Calculated properties

We ran PBEsol on HSE06 geometries on the Y_Hf–La_Hf pair in ordered Hf0.5Zr0.5O2 [Pc] (polar orthorhombic phase, Hf and Zr in alternate (001) planes, charge -1, spin 1/2, about C1 symmetry, nucleus: Hf with 7 O at 2.05 to 2.19 Å, 3.12 Å from the atom with the most spin) (remark: this charge is never the stable one; the isotropic part lacks core polarization) and found that its ¹⁷⁷Hf Fermi contact hyperfine interaction is -7.57 MHz and its ¹⁷⁷Hf anisotropic hyperfine parameter b (A∥ = a + 2b) is -0.23 MHz.
When the W_Hf–Sr_Hf pair in monoclinic HfO2 [P2_1/c] (charge -2, spin 1, about C1 symmetry, nucleus: Hf with 7 O at 1.95 to 2.35 Å, 3.43 Å from the atom with the most spin) is calculated with DD-PBE0 on HSE06 geometries (remark: hardly checked against measurements for such a metal; the isotropic part lacks core polarization), the ¹⁷⁷Hf Fermi contact hyperfine interaction is 4.57 MHz and the ¹⁷⁷Hf anisotropic hyperfine parameter b (A∥ = a + 2b) is 0.48 MHz.